{"compound": "BaSrBi4O8", "space_group": "Cm", "method": "EV93", "average ε∞": 4.761, "static refractive index n(0) averaged over directions": 2.182}
{"compound": "TiCoNiAl5", "space_group": "I4mm", "method": "GGA-PBEsol", "density of electronic states g(E) within roughly 0.4 eV on either side of the Fermi level [states/eV per atom]": 0.422, "mixing enthalpy with respect to I4/mmm TiNi2Al5 and I4/mmm TiCo2Al5 [meV atom⁻¹]": 0.087}
{"compound": "GaRhY", "space_group": "Pnma", "method": "SG4", "density of electronic states g(E) within roughly 0.4 eV on either side of the Fermi level [states/eV per atom]": 0.613}
{"compound": "IrMn3Ti3Hf", "space_group": "Pmmm", "method": "r²SCAN", "remark": "doubtful", "ΔHf [eV/atom]": -0.36}
{"compound": "SnMgK2Te4", "space_group": "I-42m", "system": "(100) face, film thickness 4.3 Å", "method": "GW (G0W0@r²SCAN)", "calculated Eg^dir [eV]": 4.309}
{"compound": "Ga2ScY5O2", "space_group": "Amm2", "method": "GGA-PBEsol", "bulk modulus B [GPa]": 87}
{"compound": "Zn2AuMg", "space_group": "I4/mmm", "system": "Cd atom occupying a Zn lattice site, 1 out of 16", "method": "GGA-PBEsol", "substitutional energy [eV]": 0.21}
{"compound": "ZnNi2Co2Ti3", "space_group": "Cm", "method": "HSE", "calculated VBM–CBM gap [eV]": 0.00}
{"compound": "Cs2SbOF5", "space_group": "I4mm", "system": "K atom occupying a Cs lattice site, 1 out of 8", "method": "GGA-PBEsol", "calculated largest Eg near the Fermi energy [eV]": 3.156, "calculated ε(lowest unoccupied) − ε(highest occupied) [eV]": 3.156}
{"compound": "M'-TaGdO4", "system": "Ru atom occupying a Ta lattice site, 1 out of 4", "method": "GGA-PBEsol", "total magnetization of the cell [Bohr magnetons]": 31, "max. atomic spin moment ms [Bohr magnetons]": 6.885}
{"compound": "TaTi2Ge6", "space_group": "C222", "method": "HSE", "remark": "doubtful: it includes the strain energy of another functional's geometry", "ΔHf [eV/atom]": -0.39}
{"compound": "USiS", "space_group": "P4/nmm", "system": "(100) face, film thickness 9.3 Å", "method": "SevenNet-0 (machine-learned potential)", "surface energy per unit area [J/m2]": 1.12}